| compound | case | functional | remark | infrared band strength per cell for out-of-plane polarisation [km/mol] |
|---|---|---|---|---|
| hydroxylated α-quartz SiO₂(0001) with 9.7 geminal Si–OH per nm² | band of the bend of OH bonded to Si (the higher in wavenumber of 2 such; one mode per cell) at the reacting site after the step O-H* + SiMe3(NMe2) → O-SiMe3* + HNMe2, cell covering 1.4 square nanometres | GGA-PBEsol | not checked against measurements; the product may have lower forms | 3.8 |
| amorphous Si3N4 with 4.3 F and 4.3 NH per nm² | band of the Si-N stretch of NH bonded to two Si (mixed with the Si-F stretch of F bonded to Si; one mode per cell), 1.2 nm² cell | r2SCAN+rVV10 | not checked against measurements; one small patch, and a learned potential made the glass | 22 |
| (110)-oriented silicon with hydrogen surface termination outside the reaction site | band of the bend of SiH bonded to three Si (4 modes per cell) beside the reacting site before the step SiH2Cl2(g) → SiH2Cl* + Cl* (at two bonded surface atoms (bare Ge and bare Ge)), cell covering 1.3 square nanometres | GGA-PBEsol | not checked against measurements | 1.5 |